Calculated properties

hexagonal lanthanum oxide (#164), nearest-neighbor Va_O–Va_La pair, charge -2, spin 1/2, on the O site with 4 La at a mean 2.39 Å, about Cs symmetry, nucleus: La with 7 O at 2.37 to 2.73 Å, 6.17 Å from the atom with the most spin by PBEsol on HSE06 geometries (remark: the isotropic part lacks core polarization) => A_iso(¹³⁹La) 30.4 MHz, axial component T of the ¹³⁹La A-tensor (A∥ = a_iso + 2T) 2.15 MHz